Ni5GeAs2, (001) film, about 11 Å thick (on the ordered crystal's own axes)
functional: PBEsol+DMFT
largest lasting moment of a d shell in the paramagnet: 0.070 μB
largest instantaneous moment of a d shell: 1.001 μB
mass enhancement of the quasiparticles: 1.352

AlW$_2$V$_3$ (space group P4/mmm), (110) slab, 8.8 Å film
functional: HISS
density of states within about 0.2 eV of the Fermi level: 0.554 states/eV per atom